DFT results

Crystal; Space group; Theory; E_mix (ref. CuInS2 and CuInTe2, both I-42d) [meV/atom]
CuInTeS; Cc; optPBE-vdW; 21.74